* amorphous HfO2 with 6.7 OH per 100 Å² of surface, reaction Hf(NMe2)4 → HfC8H24N4(H)* (in which the surface's O-H bond parts, with what it took from the surface in brackets; Hf(NMe2)4 = tetrakis(dimethylamido)hafnium) at a full inhibitor layer of pinacolborane (bound by HBpin + H* → BC6H12O2* + H2; 3.3 per nm²), 1.19 nm² surface unit cell, gas-phase pressure of 10 Pa: transition-state theory on r2SCAN+rVV10 (remark: not checked against measurements; a higher saddle may lie on the way; one patch of a glass that a learned potential made; with estimated vibrations) Arrhenius activation energy for reaction from the adsorbed state (250 °C) 3.01 eV, lg(A/s⁻¹) for the forward reaction of the adsorbed reactant, T = 250 °C 9.9, log10 of the rate constant from the adsorbed state in s⁻¹ at 250 °C -19.1, lg(k_rev/s⁻¹), T = 250 °C 6.1, lg(rf / s⁻¹) per site, reverse reaction excluded, T = 250 °C -28.7